Simulation summary

Within r²SCAN, Ir$_4$Rh$_6$Os [C2/m, no. 12] is found to have a D$_{calc}$ of 17.12 g/cm^3, an energy above the convex hull of competing phases of 15 meV/atom, a cohesion energy of 6.30 eV/atom and a density of states at the Fermi energy of 0.94 per eV per atom.

GaNaI$_2$ (010) [Cmcm, no. 63] was studied in r²SCAN+rVV10, where its IP equals 4.9 eV.